Calculated properties

An F atom (bonded to W; F-W 1.95 Å; one of 2 alike) of intact adsorbed WF6 on bare GaN (10-10) substrate (adsorption density 1.01 nm⁻²) was studied in r2SCAN ΔSCF on r2SCAN+rVV10 geometries (remark: not checked against measurements; partly dissociated, with a bond stretched by over 18%; less sure, as electrons probably drifted into a level that the hole pulls down), where its F 1s binding energy shift relative to F bonded to W in gas-phase WF$_6$ equals -3.62 eV and its final-state relaxation contribution to the F 1s chemical shift from fluorine bonded to tungsten in the free WF$_6$ molecule equals -1.76 eV.